crystal	system	method	remark	result
reaction AlH(iPr-amd)* → Al(iPr-amd)* + H* on Al/Co-terminated CoAl(110)	iPr-amd: N,N'-diisopropylacetamidinate	harmonic transition-state theory on RPBE//rev-vdW-DF2	the program warned about an electronic state	log10 of the forward rate coefficient in s⁻¹ at 200 °C 13.0; log10 of the forward rate coefficient in s⁻¹ at 300 °C 13.1; log10 of the forward rate coefficient in s⁻¹ at 400 °C 13.1; 300 °C reverse rate constant per site at unit coverages, log10(k/s⁻¹) 12.2
reaction Ru(dmbd)(CO)3* → Ru(CO)3* + dmbd* on Ru(0001) precovered with 0.6 dmbd per nm²	1.59 nm² cell, dmbd: 2,3-dimethylbutadiene	harmonic transition-state theory on optB88-vdW//rev-vdW-DF2	the same calculation in rev-vdW-DF2 missed its lab check on clean surfaces' barriers; a ligand is bound by another atom than usual; DFT didn't follow the whole path; may be too fast, as any rise to the separated fragments isn't counted	log10 of the forward rate coefficient in s⁻¹ at 200 °C -0.8; log10 of the forward rate coefficient in s⁻¹ at 300 °C 1.6; log10 of the forward rate coefficient in s⁻¹ at 400 °C 3.4